## carbon dangling bond with three silicon back bonds near the interface between SiO2 and the polar surfaces of 4H-SiC, 0.8 Å into the 4H-SiC from interface 2, the C face, (000-1), of 4H-SiC against SiO2, total charge 0, reaction: C• + NH3 → C-NH2 + H
r2SCAN results
remark: one path at one site in one model; not checked against measurements
formation energy of the initial state from the neutral dangling bond and gas-phase NH3: 0.84 eV
energy of the transition state with respect to the neutral dangling bond plus free NH3: 2.71 eV
relative energy of the final state (zero: separated neutral dangling bond and NH3 gas molecule): 2.01 eV

## polar Pca2₁ phase of HfO2 with 3.12 cat.% Ca and 3.12 cat.% W, zero stress, single Hf30CaWO64 SQS cell, homogeneous polarization switching with polar and spacer layers interchanged
PBEsol results
remark: not checked against measurements
E_reversed − E_initial (dopants fixed in place): 0.4 meV per formula unit
c-axis spontaneous polarization, half the polarization change on switching: 53.7 μC/cm²

## pristine Mo(110) slab, band of the skeletal bend at CH bonded to two C and two Mo (mixed with the bend of CH bonded to two C and two Mo; the higher in wavenumber of 2 such; one mode per cell) at the reacting site before the step C5H5* + H* → CpH (earlier: CpH dissociates at a bond to H), cell covering 1.1 square nanometres
PBEsol results
remark: not checked against measurements
IR band intensity per simulation cell (electric field along the surface normal): 0.0 km/mol

## 4H-SiC, interstitial rhodium atom (Rh_i), 4H polytype, charge +2, spin 1/2, about Cs symmetry, nucleus: Si with 4 C at 1.87 to 1.90 Å, 4.02 Å from the atom with the most spin, mean of 2 alike
PBEsol on HSE06 geometries results
spin density integrated over the atom's Voronoi cell: 0.007 electrons

## α-Al2O3 in No. 167, fluorine–nitrogen complex (FO–NO), charge +1, spin 1/2, about C1 symmetry, nucleus: Al with 4 O at 1.78 to 1.94 Å and 1 N at 1.88 Å, 1.88 Å from the atom with the most spin
DD-PBE0 on HSE06 geometries results
remark: the isotropic part lacks core polarization
isotropic hyperfine parameter a for ²⁷Al: -29.4 MHz
²⁷Al dipolar hyperfine coupling b (A∥ = a_iso + 2b): 1.39 MHz

## hydroxylated monoclinic HfO2(001) surface (7.6 bridging OH/nm²), surface Hf atom (bonded to 6 O, and to N of the adsorbate; 1.1 Å below the adsorbate-free surface's top heavy atom) beside intact adsorbed NH3, coverage 0.95 × 10¹⁴ cm⁻²
PBEsol ΔSCF on r²SCAN+rVV10 geometries results
remark: its lab check passed, but had no case like this; less sure for a transition metal in a compound
ΔEB(Hf 4f7/2) relative to the substrate line: -0.01 eV

## amorphous phase of InGaZnO4 (3 K/ps quench), Zn atom (bonded to 4 O; 3.59 Å from the defect) at an O vacancy holding one H (charge +1; as H on metal; the missing O was bonded to 1 In, 1 Ga and 1 Zn; nearest metals Zn at 1.8 Å, In at 2.0 Å, Ga at 2.5 Å, Ga at 3.3 Å and In at 3.7 Å)
HSE06 on r²SCAN geometries results
remark: such values missed their lab check; a learned potential made the glass
⁶⁷Zn quadrupolar coupling constant C_Q: 22.7 MHz

## H-covered InN(0001) surface with (2×2) periodicity and N adatoms, reaction Al(CH3)3(g) + H* → Al(CH3)2* + CH4(g) (exchange with a surface group; the molecule's C atom bonds to the surface group's H atom, and the rest of the molecule stays on the surface) at a surface N adatom, cell cross-section 1.30 nm² parallel to the surface
RPBE//r²SCAN+rVV10 results
remark: not checked against measurements
precursor-state adsorption energy before reaction (negative = bound): -0.76 eV
E(separated products) − E(separated reactants): -0.87 eV
ΔE_rxn from the separated reactants to the adsorbed products, prior to desorption: -0.78 eV
desorption energy E_des (gaseous product): -0.09 eV

## α-cristobalite SiO2(101) slab with single (Q3) silanols at a coverage of 4.9 nm⁻², C atom (in C9H17N2O3Zr; bonded to H, 2 C and Zr; one of 5 alike) of the adsorbed product of the step O-Zr(C5H5)(NMe2)2* + O3 → O-Zr(C5H5)(NMe2)(NMeCH2-OOOH)* (earlier: ZrCp(NMe2)3 binds at O-H and loses NMe2 as HNMe2), coverage 0.61 × 10¹⁴ cm⁻²
HSE06 ΔSCF on r²SCAN+rVV10 geometries results
remark: not checked against measurements; the product may have lower forms
C 1s core-level shift (CLS) vs. C bonded to H, 2 C and Zr in gas-phase ZrCp(NMe2)3: 0.36 eV

## amorphous 3:1:1 indium-gallium-zinc oxide, O atom (neighbours Ga at 1.85 Å (which has 4 O), Ga at 1.87 Å (4 O), In at 2.12 Å (5 O); 2.42 Å from the defect) at an O vacancy (charge +2; the missing O was bonded to 2 In and 1 Ga; nearest metals Ga at 2.1 Å, In at 2.2 Å, In at 2.3 Å, In at 3.2 Å and Zn at 3.3 Å), spectrum broadened by 1 eV, photon energies calibrated using the experimental ZnO peak
r²SCAN with half a core hole results
remark: such values missed their lab check; a learned potential made the glass; includes a lasting rearrangement of the glass
leading-edge position of the O K-edge XAS at σ_abs = 0.25 Mb: 532.38 eV
O K-edge XAS centroid (528–548 eV): 538.92 eV
E_peak of the O K-edge absorption (single peak): 536.9 eV

## bare Ir(111), C atom (bonded to H and 2 C; one of 2 alike) of intact adsorbed (1,5-cyclooctadiene)(ethylcyclopentadienyl)iridium, coverage 0.63 per nm²
RPBE ΔSCF on r²SCAN+rVV10 geometries results
remark: not checked against measurements; partly dissociated, with a bond stretched by over 18%; a charge-transfer final state, so the main line may lie higher
core-level C 1s binding-energy shift (relative to C bonded to H, 2 C and Ir in gaseous Ir(EtCp)(cod), a mean over 2 such atoms, after adding the adsorbate-free surface's work function): -1.07 eV

## bilayer of GaSe-type GaInS2 (S-Ga-In-S from the bottom) on GaSe-type GaInS2 (S-In-Ga-S from the bottom) in AbbA AbbA stacking, atomic planes listed from the bottom, A/B/C for anions and a/b/c for cations
HSE06-D3(BJ) on r²SCAN+rVV10 geometries results
remark: not checked against measurements; sensitive to the layer spacing, which this method didn't relax
ΔE_stack w.r.t. AbbA BccB: 105.66 meV per unit cell